Calculated properties

| Formula | Symmetry | Case | experiment | Method | Remark | Surface energy [J/m2] |
|---|---|---|---|---|---|---|
| dhcp Co | P63/mmc | (0001) surface, 9.9 Å film | Co (phase not stated): mean surface energy 2.282 J/m² (high temperature, printed temperature unit doubtful) | r2SCAN | doubtful: it includes the strain energy of another functional's geometry | 2.29 |
| SnO$_{2}$ | I4/m | (100) surface, 10.8 Å slab | - | SevenNet-l3i5 (machine-learned potential) | - | 0.74 |
| GaAl2As3 | I-4m2 | (100) surface, 10.0 Å film | - | PET-OMat-S (machine-learned potential) | - | 0.67 |
| MnP-type NiSi | Pnma | (001) surface, 8.5 Å film | - | PBE | - | 1.90 |
| delta-AuSn | P63/mmc | (10-10) surface, 15.0 Å film | - | PBEsol | - | 0.70 |
| α-quartz SiO$_{2}$ | - | (0001) surface, 9.1 Å slab | SiO2 (quartz, P3121): mean surface energy 0.78 J/m² (powder) | SevenNet-0+D3(BJ) (machine-learned potential) | - | 2.42 |
| Cu2Al3 | I4/mmm | (101) surface, 5.4 Å film | - | r2SCAN | doubtful: it includes the strain energy of another functional's geometry | 1.26 |
| CoAl7 | P2/m | (110) surface, 4.8 Å film | - | PET-OMat-S (machine-learned potential) | - | 0.71 |
| Zr$_{2}$TiN$_{3}$ | P$\bar{3}$m1 | (10$\bar{1}$0) surface, 8.2 Å slab | - | PET-MAD-S 1.6 (machine-learned potential) | - | 2.70 |
| M'-YTaO$_{4}$ | P2/c | (010) surface, 5.4 Å slab | - | PBE | doubtful: it includes the strain energy of another functional's geometry | 0.58 |
| IrSbTe | Pca2$_{1}$ | (100) surface, 6.4 Å slab | - | PBEsol | - | 1.08 |
| rock-salt MgS | - | (001) surface, 5.2 Å slab | - | MS2 | doubtful: it includes the strain energy of another functional's geometry | 0.43 |
| InGaAs$_{2}$ | P3m1 | (11$\bar{2}$0) surface, 4.2 Å slab | - | PBE | - | 0.33 |
| AlCo | P$\bar{6}$m2 | (11$\bar{2}$0) surface, 6.8 Å slab | - | PBE | doubtful: it includes the strain energy of another functional's geometry | 2.22 |
| Cd$_{3}$MgZn$_{2}$O$_{6}$ | P31m | (10$\bar{1}$0) surface, 10.1 Å slab | - | MACE-MPA-0 (machine-learned potential) | - | 0.58 |
| LaRu$_{2}$P$_{2}$ | I4/mmm | (101) surface, 3.8 Å slab | - | PBEsol | - | 1.81 |